[optB88-vdW//rev-vdW-DF2] reaction Rh(Me-amd)(CO)2* → Rh(CO)2* + Me-amd* on Rh(111) precovered with 23.5 B per nm², 1.57 nm² cell, Me-amd: N,N'-dimethylacetamidinate (remark: the same calculation in rev-vdW-DF2 missed its lab check on clean surfaces' barriers; the layer has a lower arrangement that the search missed; the surface itself rearranges; the search may have missed a lower arrangement of the layer; DFT didn't follow the whole path; it binds differently on the clean surface): energy of the transition state less that on the clean surface, both relative to the gas = 1.07 eV